First-principles data

Q: What does rev-vdW-DF2 with spin-orbit coupling give for a stack of MoSe2, WSe2 and WSe2 (bottom to top) in AbA BcB CbC stacking (sites lettered from the bottom, anions in capitals, strained to a common lattice) (remark: not checked against measurements)?
A: The VBM energy at K with the top-side vacuum level set to zero is -5.091 eV, the layer-projected weight of the valence band maximum (VBM) on layer 1 from the bottom is 0.00 %, the layer-projected weight of the valence band maximum (VBM) on layer 2 from the bottom is 2 %, the layer-projected weight of the valence band maximum (VBM) on layer 3 from the bottom is 98 %, the E_CBM(0.56 Γ→K) − E_vac (top side) is -4.139 eV and the proportion of the conduction-band-edge state localised in layer 1 from the bottom is 59 %.